Calculated properties

* La/K co-doped perovskite BaTiO3 (1 La_Ba + 1 K_Ba per 8 f.u.), most stable configuration found, fully relaxed cell, monoclinic Cm, pseudocubic a ≤ b ≤ c, monodomain, constant strain, T = 0 K: r2SCAN+rVV10 with PBEsol's Born charges and ε∞ (remark: this method missed its lab check; functionals disagree over twofold along one direction; the cell is polar, so this may be a frozen ferroelectric's response) mean zero-frequency dielectric permittivity ε(0) 75.6, static κ along the a axis 79.7, total (electronic + ionic) dielectric constant along b 79.7, static permittivity parallel to the c axis 67.3
* initially bare Si(111), with adatoms and rest atoms (2×2), then modified (added H: 1.3 per nm²), recoil ejection of SiH from the surface, single trajectory, recoil energy 9.114 eV, whole SiH group kicked along the outward surface normal, 3 Si–Si bonds to the surface, group's Si atom 1.49 Å below the topmost atom, 1.54 nm² cell, 0 K: r2SCAN molecular dynamics magnetisation integrated within the SiH group's atomic spheres at t = 96.69 fs 0.29 Bohr magnetons
* an extra B atom in amorphous WSi2, mean over cells, without zero-point energy: DFT (r2SCAN) (remark: not checked against measurements; for H in metallic glasses such barriers are mostly above the measured ones; a learned potential made the glass) permeation activation energy per atom, from α-rhombohedral B 1.85 eV
* RuTi (Pm-3m, cubic), Ca diffusing by the vacancy mechanism, initial configuration Ca on Ru site plus V(Ru), ground-state pair has Ca shifted to the Ti site: RPBE on r2SCAN geometries (remark: the same calculation in r2SCAN missed its lab check; a structure wasn't relaxed in its final electronic state; may not be converged with the cell's size; an upper bound) extrinsic diffusion activation energy (fixed vacancy concentration) 3.59 eV
* (101) face of α-cristobalite (SiO2) bearing 4.9 single silanols (≡Si–OH) per square nanometre, reaction Ga-O-H* + TiCl4 → Ga-O-TiCl3* + HCl (next cycle's ligand exchange; following O-H* + GaMe3 → O-GaMe2* + CH4 and then O-GaMe2* + H2O → O-GaMe(OH)* + CH4 and then O-GaMe(OH)* + H2O → O-Ga(OH)2* + CH4; the grafted Ga is bonded to one O and one OH of the surface), 1.63 nm² surface cell: r2SCAN+rVV10 (remark: the starting surface has a lower form) highest occupied level of the slab relative to the vacuum level before the reaction -7.76 eV, E_LUMO of the slab vs. vacuum (before the step) -1.70 eV, outward dipole moment of the cell at the transition state relative to the unreacted surface -0.31 e Å
* adsorbate-free Ni (111) facet, C atom (in C2H5S; bonded to 3 H and C) of reacted EtSH (split into C2H5S (on Ni) and H (on Ni)), 1.20 nm⁻² coverage: RPBE ΔSCF on r2SCAN+rVV10 geometries (remark: its lab check passed, but had no case like this; other products may be lower; the hole is probably overscreened in this small cell) C 1s BE (vs. EF, one-point calibration to experiment) 284.85 eV
* amorphous In-Ga-Zn-O (In:Ga:Zn = 4:1:1), O atom (bonded to 2 In and 1 Ga at 1.85 to 2.19 Å), non-defective cell, melt-quench realization 6: LAK on r2SCAN geometries (remark: such values missed their lab check; a learned potential made the glass) nuclear quadrupole coupling constant C_Q of ¹⁷O 3.55 MHz
* an antiparallel bilayer of MgBr2 on ZrSe2 with its upper layer shifted 1/6 of the cell's long diagonal from AbC CbA stacking, sites lettered from the bottom, anions in capitals, strained to a common lattice, AbC AcB is at 1/3: r2SCAN+rVV10 (remark: not checked against measurements) ΔE vs. AbC AcB stacking 39.57 meV per unit cell, vertical separation between the closest atomic planes of neighboring layers 3.581 Å, electrostatic potential difference (vacuum above minus vacuum below) 108.7 mV
* tin interstitial in amorphous Ni55W45, relaxed from the largest voids, site-averaged: PBEsol on r2SCAN geometries (remark: the same calculation in r2SCAN missed its lab check; a learned potential made the glass; other atoms move most in some hops; single hops understate the barrier to diffusion) energy barrier of the most facile single hop 2.18 eV
* wurtzite AlN (P6_3mc, hexagonal), P_Al defect, total magnetic moment 0 μB for q = 0 and 1 μB for q = -1: DD-r2SCAN + one-dimensional multiphonon theory with HSE06 coupling (remark: one charge is never the lowest (negative U); the carrier changes its orbital on the way; from an extrapolated curve; such values missed their lab check badly, and real capture can be far faster) electron capture cross section by direct multiphonon emission at 300 K for the defect in charge state 0 3e-15 cm²
* surface reaction SiH4_ads → SiH3_ads + H_ads on Rh(211) with 5.6 × 10¹⁴ cm⁻² of preadsorbed Cl, 1.07 nm² surface supercell: harmonic transition-state theory on optB88-vdW//rev-vdW-DF2 (remark: the same calculation in rev-vdW-DF2 missed its lab check on clean surfaces' barriers; any barrier to entering the layer is left out; no saddle, as the path falls straight to the products) log₁₀ of the reaction probability per gas-surface collision at 300 °C, without blocking by the layer -0.6
* shorted FeCAP made of (001)-oriented Pca21 ZrO2 and (111)-oriented, titanium-terminated TiN electrodes, 8 cation planes thick, rock-salt TiN strained to fit the film, abrupt single-domain model, polarization counted from cubic fluorite, with 1/2 O removed and 1/2 F added for each outermost cation at its top interface, polarized away from the top interface, planes counted from the interface that the polarization points away from: r2SCAN+rVV10 (remark: not checked against measurements) PDOS of cation plane 7 at the Fermi level 0.11 per eV per cation, PDOS of cation plane 8 at the Fermi level 0.36 per eV per cation
* 4H-SiC, Ge_Si–V_C pair, 4H polytype, charge -2, on the C site with 4 Si at 1.89 Å and the Si site with 4 C at 1.89 to 1.90 Å, atom: C with 3 Si at 1.86 to 1.88 Å and 1 Ge at 2.04 Å, 2.0 Å from the defect: PBEsol ΔSCF on r2SCAN geometries (remark: such values missed their lab check) C 1s BE shift referenced to the same crystallographic site in the pristine host -0.75 eV, ΔEB(C 1s) relative to the perfect-crystal C site average -0.72 eV
* Pt transport along the Σ11 (113)/[1-10] symmetric tilt grain boundary in face-centred cubic Ir: DFT (PBEsol) (remark: the same calculation in r2SCAN missed its lab check) diffusion barrier of the Pt_IrV_Ir pair along [1-10] 1.39 eV, diffusion barrier of the Pt_IrV_Ir pair along [33-2] 2.58 eV
* wurtzite GaN (P6_3mc, hexagonal), As_N–B_Ga pair, charge +1, spin 1/2, about Cs symmetry, nucleus: N with 4 Ga at 1.93 to 1.96 Å, 3.38 Å from the atom with the most spin, mean of 2 alike: r2SCAN on HSE06 geometries (remark: in a test radical the isotropic part was over 25% off the all-electron value) isotropic ¹⁴N hfcc 4.94 MHz, axial part b of the ¹⁴N hyperfine interaction (A∥ = a_iso + 2b) 2.12 MHz
* acac-covered Al-terminated Ni2Al3(10-11) surface, 1.21 nm² cell, acac: acetylacetonate: RPBE//rev-vdW-DF2 (remark: not checked against measurements; the surface itself rearranges; a forced packing, past saturation) average formation energy ΔE_form per adsorbed species at 5.0 adsorbates/nm², with gaseous CH4, H2O and H2 as references 7.04 eV
* F-43m InP with [Ca_In] = 1.2×10²¹ cm⁻³ (6.25% of In sites), periodic impurity array (q = 0), undoped r2SCAN+rVV10 latt. params., w/o SOC: TASK on r2SCAN geometries (remark: not checked against measurements) doped-to-undoped band velocity ratio at the Fermi surface, corrected for supercell band folding 0.71, unfolded spectral weight at the Fermi wave vector kF 77 %, site-projected band weight on Ca (Fermi surface) 3.5 %, percentage contribution of the replaced atom to the undoped band at the Fermi level 1.6 %
* an α-In2Se3-type monolayer of Al2Se3 at the transition state of uniform reversal with its dipole like the polar form's, the polar form is taken with its fourfold metal below and sixfold above, in an applied vertical field D/ε0, positive upward, atoms held fixed: DFT (PBEsol) (remark: not checked against measurements) relative energy with respect to the polar structure at 2 V/nm 58.88 meV per 5-atom cell
* reaction Co(iPr-amd)2* + H* → Co(iPr-amd)* + HiPr-amd* on Co(0001), HiPr-amd: N,N'-diisopropylacetamidine, iPr-amd: N,N'-diisopropylacetamidinate: harmonic transition-state theory on rev-vdW-DF2 (remark: this method missed its lab check on barriers; DFT didn't follow the whole path) log10 of the backward rate constant in site⁻¹ s⁻¹ at 300 °C and unit coverages 5.9
* Ge(100)-(2×1), with one OH and one H on each dimer, and every OH on the same side of the row, band of the Ge-O stretch of OH bonded to Ge (2 modes per cell) at the reacting site after the step O-H* + Hf(NEtMe)4 → O-Hf(NEtMe)3* + HNEtMe, 1.3 nm² cell: r2SCAN+rVV10 (remark: not checked against measurements; the product may have lower forms) integrated IR absorption intensity per cell, polarised along the surface normal 25 km/mol
* clean anatase TiO2(101) surface, C atom (bonded to O and 2 C; one of 2 alike) of intact adsorbed acetylacetone (enol), 0.86 nm⁻² coverage: r2SCAN on r2SCAN+rVV10 geometries ground-state partial charge on C from Bader analysis 0.81 e
* splitting of chemisorbed CH3CC into adsorbed CH2CC and a hydrogen adatom on Si-terminated Mo5Si3(110): RPBE//rev-vdW-DF2 (remark: the barrier may be too low, as DFT didn't follow the whole path) activation barrier relative to the adsorbed reactant 1.59 eV
* reaction ScCp2Cl* → ScCpCl* + (Cp)* on Al/Sc-terminated Al3Sc(111) precovered with 2.5 (Cp) per nm², 2.03 nm² surface supercell: optB88-vdW//rev-vdW-DF2 (remark: the same calculation in rev-vdW-DF2 missed its lab check on clean surfaces' barriers; an adsorbed state may be short-lived; the path may rise further; a lower path may have been missed; only an estimate, as no saddle converged; DFT didn't follow the whole path) activation barrier relative to the adsorbed reactant 1.31 eV
* amorphous Ga-Zn-O with Ga:Zn = 1:2, O atom (bonded to 1 Ga and 3 Zn; 3.15 Å from the defect) (the lower in coupling of 2 such) at an O vacancy (charge 0; the missing O was bonded to 1 Ga and 3 Zn; nearest metals Zn at 1.4 Å, Zn at 1.8 Å, Zn at 1.8 Å, Ga at 3.2 Å and Zn at 3.2 Å): HSE06 on r2SCAN geometries (remark: such values missed their lab check; a learned potential made the glass; includes a lasting rearrangement of the glass; the sign means little, as η is near 1) nuclear quadrupole coupling constant C_Q of ¹⁷O -2.92 MHz
* bixbyite In2O3, N_O–V_In pair, charge +1, spin 1/2, on the In site with 6 O at a mean 2.19 Å, about C1 symmetry, nucleus: In with 6 O at 2.11 to 2.39 Å, 3.55 Å from the atom with the most spin: PBEsol on HSE06 geometries (remark: this charge is never the stable one) e²Qq/h of ¹¹⁵In 264 MHz, Voronoi spin population of the atom 0.004 electrons
* pristine In0.5Ga0.5As (110) facet, C atom (bonded to H and 2 C) of intact adsorbed acetylacetone (enol), 0.69 nm⁻² coverage: r2SCAN+rVV10 (remark: the alloy is an ordered stand-in) C-H bond distance 1.08 Å, shortest C-C bond distance 1.38 Å, longest C–C bond 1.41 Å, z − z(top heavy atom of the adsorbate-free surface) 2.9 Å
* zinc blende ZnO co-doped with 4.17% Li and 4.17% Sc on the cation sites, σ = 0, single SQS configuration, Zn44Li2Sc2O48: DFT (PBEsol) (remark: not checked against measurements) a-axis lattice constant 4.552 Å
* freestanding (101)-oriented tetragonal ZrO2 (P42/nmc) thin film with a thickness of 6 cation layers, 3.6 × 3.6 × 5.2 Å cell setting, adsorbate-free, 2 Zr-site Lu dopant(s) and 1 vacant O site(s) per 45 Å² cell, dopants at mid-thickness: LDA on r2SCAN+rVV10 geometries (remark: not checked against measurements; the doped film is only metastable) E_sol(Lu), bixbyite Lu2O3 consumed, monoclinic ZrO2 released -0.026 eV per Lu, magnitude of the doping-induced change in the vacuum-level step 0.01 eV
* diffusion of subsurface Cl toward the Co/Si-terminated CoSi2(110) surface, 1.2 Cl atoms/nm², from the most stable subsurface site within 2.15 Å of the surface to the most stable surface site: RPBE on rescaled rev-vdW-DF2 geometries (remark: not checked against measurements; metastable, as a structure with a displaced host atom lies over 1 eV lower; a lower route may have been missed; the saddle leads to a state with a displaced host atom; not the effective barrier, as the route passes a lower minimum that would trap the atom) ETS − EIS without zero-point energy -0.01 eV
* (2×1)-reconstructed Si0.5Ge0.5(100) surface with each dimer atom terminated by one hydrogen atom, etch step (*Ge)SiH3 + *Ge-H → *Ge + *Ge + SiH4(g) (SiH4 leaving, with a neighbour's H; once the site has reacted with 2 H2), at the Si atom initially coordinated to three H at 1.48, 1.48 and 1.49 Å and one Ge at 2.39 Å, breaking the 2.39 Å bond, 1.22 nm² supercell: RPBE//r2SCAN+rVV10 (remark: r2SCAN+rVV10 missed its lab check on barriers; one random arrangement of the alloy) E_act 1.17 eV
* polar orthorhombic (Pca21) ZrO2 with La on 12.5% of the cation sites and W on 6.25% of the cation sites, σ = 0, single SQS configuration, Zr26La4W2O64: hybrid DFT (HSE06) (remark: not checked against measurements) bulk modulus (Voigt–Reuss–Hill average) 142 GPa, shear modulus G (VRH) 72 GPa
* monoclinic HfO2(-111) hydroxylated to 2.3 bridged and 2.3 terminal OH groups/nm², surface O atom (bonded to 2 Hf, and to Ga of the adsorbate; 0.7 Å below the adsorbate-free surface's top heavy atom) beside the adsorbed product of the step O-GaEt2* + H2O → O-GaEt(OH)* + C2H6 (earlier: GaEt3 binds at O-H and loses Et as C2H6), 0.76 nm⁻² coverage: HSE06 ΔSCF on r2SCAN+rVV10 geometries (remark: its lab check passed, but had no case like this; the product may have lower forms) BE(O 1s) relative to E_vac of the surface prior to adsorption (single-line experimental calibration) 535.13 eV, O 1s CLS relative to the substrate component -0.07 eV